Task: estimate the DFT (r2SCAN) result for an O atom (bonded to 2 In and 2 Zn; 3.58 Å from the defect) at interstitial H (charge +1; as a hydroxyl; nearest metals In at 2.7 Å, In at 2.8 Å, Zn at 2.8 Å, In at 2.9 Å and In at 3.1 Å) in amorphous indium zinc oxide with an atomic In:Zn ratio of 2:1 (remark: such values missed their lab check; a learned potential made the glass).
Answer: nuclear quadrupole coupling constant C_Q of ¹⁷O -2.75 MHz and asymmetry η_Q of the quadrupole coupling tensor 0.65

Q: What does LAK on r2SCAN geometries give for an O atom (bonded to 3 In and 1 Zn at 1.95 to 2.32 Å) in amorphous indium zinc oxide with an atomic In:Zn ratio of 1:3 (undefected host, quenched structure no. 7) (remark: such values missed their lab check; a learned potential made the glass)?
A: The nuclear quadrupole coupling constant C_Q of ¹⁷O is 2.04 MHz.

Task: estimate the LAK on r2SCAN geometries result for an O atom (bonded to 3 Ga; 2.92 Å from the defect) at an O vacancy holding one H (charge +1; as H on metal; the missing O was bonded to 3 Ga; nearest metals Ga at 1.7 Å, Ga at 2.1 Å, Ga at 2.2 Å, Ga at 3.4 Å and Ga at 3.6 Å) in amorphous indium gallium oxide with an atomic In:Ga ratio of 1:5 (remark: such values missed their lab check; a learned potential made the glass; the structure isn't a minimum in HSE06).
Answer: nuclear quadrupole coupling constant C_Q of ¹⁷O 5.94 MHz

Task: estimate the DFT (r2SCAN) result for an O atom (bonded to 1 In and 2 Ga; 2.86 Å from the defect) at interstitial H (charge -1; as a hydroxyl; nearest metals Ga at 2.2 Å, Zn at 2.4 Å, Zn at 2.5 Å, Ga at 2.5 Å and Zn at 2.6 Å) in amorphous 1:2:1 indium-gallium-zinc oxide (remark: such values missed their lab check; a learned potential made the glass; metals trap two of the electrons, and in HSE06 such forms are almost never as stable as charge +1; includes a lasting rearrangement of the glass).
Answer: nuclear quadrupole coupling constant C_Q of ¹⁷O 5.67 MHz and asymmetry η_Q of the quadrupole coupling tensor 0.32

Q: What does DFT (r2SCAN) give for an O atom (bonded to 1 Ga and 2 Zn; 3.30 Å from the defect) at an O vacancy (charge 0; the missing O was bonded to 4 Zn; nearest metals Zn at 1.3 Å, Zn at 1.7 Å, Zn at 1.8 Å, Zn at 2.9 Å and Zn at 3.5 Å) in amorphous gallium zinc oxide with an atomic Ga:Zn ratio of 1:5 (remark: such values missed their lab check; a learned potential made the glass)?
A: The nuclear quadrupole coupling constant C_Q of ¹⁷O is 5.06 MHz and the asymmetry η_Q of the quadrupole coupling tensor is 0.46.

Task: estimate the LAK on r2SCAN geometries result for an O atom (bonded to 2 In and 2 Zn; to 2 In and 3 Zn without the defect; 3.80 Å from the defect) at interstitial H (charge -1; as H on metal; nearest metals Zn at 1.7 Å, In at 1.9 Å, Zn at 2.9 Å, Zn at 3.3 Å and Zn at 3.4 Å) in amorphous In-Zn oxide (In:Zn = 1:1) (remark: such values missed their lab check; a learned potential made the glass; usually not the lowest form at this charge; includes a lasting rearrangement of the glass).
Answer: nuclear quadrupole coupling constant C_Q of ¹⁷O 1.83 MHz

Task: estimate the r2SCAN with semicore states result for an O atom (bonded to 3 Ga at 1.81 to 2.05 Å) (the higher in coupling of 2 such) in amorphous Ga2O3 (defect-free, quenched sample 8) (remark: such values missed their lab check; a learned potential made the glass).
Answer: nuclear quadrupole coupling constant C_Q of ¹⁷O 5.38 MHz

Task: estimate the LAK on r2SCAN geometries result for an O atom (bonded to 1 In, 1 Ga and 2 Zn; 3.27 Å from the defect) at an O vacancy (charge 0; the missing O was bonded to 3 In; nearest metals In at 1.7 Å, In at 2.1 Å, In at 2.5 Å, In at 3.1 Å and In at 3.1 Å) in amorphous 4:1:1 indium-gallium-zinc oxide (remark: such values missed their lab check; a learned potential made the glass; it may ionize in a larger cell).
Answer: nuclear quadrupole coupling constant C_Q of ¹⁷O 2.01 MHz

Q: What does HSE06 on r2SCAN geometries give for an O atom (bonded to 1 Ga and 2 Zn; 2.81 Å from the defect) at an O vacancy holding one H (charge -1; as H on metal; the missing O was bonded to 2 Ga and 1 Zn; nearest metals Ga at 1.9 Å, Zn at 2.1 Å, Ga at 2.6 Å, Zn at 3.0 Å and Zn at 3.1 Å) in amorphous gallium zinc oxide with an atomic Ga:Zn ratio of 1:1 (remark: such values missed their lab check; a learned potential made the glass; metals trap two of the electrons)?
A: The nuclear quadrupole coupling constant C_Q of ¹⁷O is 4.16 MHz.

Q: What does LAK on r2SCAN geometries give for an O atom (bonded to 3 In and 1 Zn; 3.35 Å from the defect) at an O vacancy (charge 0; the missing O was bonded to 2 In, 1 Ga and 1 Zn; nearest metals Zn at 1.4 Å, In at 1.8 Å, In at 2.3 Å, Ga at 2.7 Å and Ga at 3.8 Å) in amorphous 2:3:1 indium-gallium-zinc oxide (remark: such values missed their lab check; a learned potential made the glass)?
A: The nuclear quadrupole coupling constant C_Q of ¹⁷O is 1.24 MHz.

Task: estimate the LAK on r2SCAN geometries result for an O atom (bonded to 3 In and 1 Zn; 2.69 Å from the defect) at interstitial H (charge -1; as a hydroxyl; nearest metals Zn at 2.6 Å, Ga at 2.7 Å, In at 2.7 Å, In at 2.7 Å and Zn at 3.1 Å) in amorphous 2:1:1 indium-gallium-zinc oxide (remark: such values missed their lab check; a learned potential made the glass; it may ionize in a larger cell; metals trap two of the electrons, and in HSE06 such forms are almost never as stable as charge +1).
Answer: nuclear quadrupole coupling constant C_Q of ¹⁷O 1.95 MHz

Task: estimate the r2SCAN with semicore states result for an O atom (bonded to 4 In at 2.07 to 2.47 Å) in amorphous 5:1:3 indium-gallium-zinc oxide (undefected host, quenched structure no. 6) (remark: such values missed their lab check; a learned potential made the glass).
Answer: nuclear quadrupole coupling constant C_Q of ¹⁷O -3.53 MHz

Q: What does DFT (r2SCAN) give for an O atom (bonded to 2 Ga and 1 Zn; 3.75 Å from the defect) at an O vacancy holding one H (charge +1; as H on metal; the missing O was bonded to 1 In and 2 Zn; nearest metals Zn at 1.9 Å, Zn at 1.9 Å, In at 2.8 Å, Ga at 3.2 Å and Ga at 3.4 Å) in amorphous 1:1:2 indium-gallium-zinc oxide (remark: such values missed their lab check; a learned potential made the glass)?
A: The nuclear quadrupole coupling constant C_Q of ¹⁷O is 4.51 MHz and the asymmetry η_Q of the quadrupole coupling tensor is 0.38.

Task: estimate the DFT (r2SCAN) result for an O atom (bonded to 1 In, 1 Ga and 2 Zn; to 1 In, 1 Ga and 1 Zn without the defect; 3.65 Å from the defect) at an O vacancy with one H 3.6 Å away (charge -1; as H on metal; the missing O was bonded to 4 Zn; the metals nearest to the vacant site are Zn at 1.6 Å, In at 1.6 Å, Zn at 1.9 Å, Zn at 3.3 Å and Zn at 3.5 Å) in amorphous 1:3:6 indium-gallium-zinc oxide (remark: such values missed their lab check; a learned potential made the glass; metals trap two of the electrons, and in HSE06 such forms are almost never as stable as charge +1).
Answer: nuclear quadrupole coupling constant C_Q of ¹⁷O 2.89 MHz and asymmetry η_Q of the quadrupole coupling tensor 0.77

Task: estimate the HSE06 on r2SCAN geometries result for an O atom (bonded to 3 Ga; 3.60 Å from the defect) at interstitial H (charge -1; as a hydroxyl; nearest metals Ga at 2.3 Å, Ga at 2.4 Å, Ga at 2.6 Å, Ga at 2.7 Å and Zn at 3.1 Å) in amorphous gallium zinc oxide with an atomic Ga:Zn ratio of 5:1 (remark: such values missed their lab check; a learned potential made the glass; metals trap two of the electrons).
Answer: nuclear quadrupole coupling constant C_Q of ¹⁷O 6.44 MHz

Q: What does r2SCAN with semicore states give for an O atom (bonded to 4 Zn at 1.92 to 2.11 Å) in amorphous Ga-Zn oxide (Ga:Zn = 1:2) (defect-free, quenched sample 7) (remark: such values missed their lab check; a learned potential made the glass)?
A: The nuclear quadrupole coupling constant C_Q of ¹⁷O is 1.71 MHz.